DFT results

AlPtNi12Cu2 in I4/mmm by PBEsol+DMFT -> theoretical bandgap 0.0 eV
SrN in C2/m, C substituting for N (6-fold site), 1 in 16 by hybrid DFT (HSE06) (remark: doubtful: it includes the strain energy of another functional's geometry) -> substitution energy 3.7 eV